First-principles data

According to HISS, Ga-on-Si substitution near the Si3N4/polar Al0.25Ga0.75N interfaces (2.8 Å into the amorphous Si3N4 from interface 2, the N face, (000-1), of Al0.25Ga0.75N against Si3N4, at a site bonded to 4 N) (remark: one site in one model; a metastable level in HSE06; not converged with the cell's size; the same calculation in HSE06 missed its lab check) has an Et − Ev (0/-1), Al0.25Ga0.75N of 1.77 eV. At the TASK level, interstitial H near the interface of SiO2 on the polar faces of Al0.25Ga0.75N (1.5 Å inside a-SiO2, from interface 1, the metal face (0001) of Al0.25Ga0.75N against SiO2, bonded to 1 N in the +1 charge state and to 1 Al in the -1 state) (remark: one site in one model; a metastable level in HSE06; the H stays a proton, with its electrons on the stack's own atoms; the same calculation in HSE06 missed its lab check) shows an Et − Ev (0/-1), Al0.25Ga0.75N of 0.78 eV.